monoclinic Ca₄Mg (Cc, #9), Nᵢ[0] defect, Ca-rich case, periodic cell with 30 atoms by r2SCAN => formation energy -2.3 eV
Pt2Pd9Cu (P4/mmm), neutral Cu-on-Pt antisite, 48-atom cell, from the pure elements by PBEsol => formation energy -0.1 eV
rhombohedral Na₂CdSnCl₆ (R3, #146), Sn_Na[0] defect (site 2 of 2), 30-atom cell, chemical potentials of the pure elements by r2SCAN+D3(BJ) (remark: doubtful: the cell isn't fully relaxed) => formation energy 4.4 eV
rhombohedral V₈W₅ (R3̄m, #166), Va_W[0] defect (15-fold site), V-rich case, periodic cell with 52 atoms by optB88-vdW (remark: doubtful: it includes the strain energy of another functional's geometry) => formation energy 4.6 eV
monoclinic PbCd₃S₄ (Pm, #6), Oᵢ[0] defect, 32-atom cell, chemical potentials of the pure elements by HSE06 (remark: doubtful: it includes the strain energy of another functional's geometry) => formation energy 0.8 eV
hexagonal Ti₁₀Ga₃As₃ (P6̄2m, #189), Ga_Ti[0] defect (next to 3 As, 3 Ga and 2 Ti), 48-atom cell, chemical potentials of the pure elements by r2SCAN => formation energy 1.7 eV
orthorhombic Ir₅In₃ (Cmmm, #65), Vac_Ir[0] defect (site 2 of 3), In-rich case, periodic cell with 32 atoms by HSE06 (remark: doubtful: it includes the strain energy of another functional's geometry) => formation energy 0.8 eV
Ti2Mo8Ge3Si3 (P1), neutral Ti vacancy, 32-atom cell, from the pure elements by r2SCAN+SOC (remark: doubtful: it includes the strain energy of another functional's geometry) => formation energy 2.3 eV
trigonal InGaAlAs₃ (P3m1, #156), Vac_As[0] defect (next to 3 Al and 1 In), 24-atom cell, chemical potentials of the pure elements by r2SCAN => formation energy 3.8 eV
tetragonal TiIrAl₅ (P4/mmm, #123), Ti_Al[0] defect (11-fold site), 28-atom cell, chemical potentials of the pure elements by LDA (remark: doubtful: it includes the strain energy of another functional's geometry) => formation energy 0.2 eV
tetragonal MnPt₈ (I4/mmm, #139), Vac_Pt[0] defect (next to 1 Mn and 11 Pt), Pt-rich case, periodic cell with 27 atoms by r2SCAN (remark: doubtful) => formation energy 1.3 eV
cubic NiSn₂ (Fm3̄m, #225), Hᵢ[0] defect, Sn-rich case, periodic cell with 24 atoms by r2SCAN+SOC => formation energy 1.1 eV
rhombohedral Sc₂MoAl₃ (R3̄m, #166), Mo_Sc[0] defect, 24-atom cell, chemical potentials of the pure elements by PET-MAD-S 1.6 (machine-learned potential) => formation energy 1.5 eV
orthorhombic Sr₂GeTe₄ (Ama2, #40), Vac_Te[0] defect (site 1 of 3), 28-atom cell, chemical potentials of the pure elements by r2SCAN => formation energy 1.3 eV
hexagonal Ta₃VN₄ (P6̄m2, #187), neutral vanadium on the Ta site (site 2 of 2), 32-atom cell, chemical potentials of the pure elements by optB86b-vdW (remark: doubtful: it includes the strain energy of another functional's geometry) => formation energy 0.0 eV
monoclinic In₆Se₃S₂ (C2/m, #12), Vac_In[0] defect (next to 3 S), 33-atom cell, chemical potentials of the pure elements by PBEsol => formation energy 0.6 eV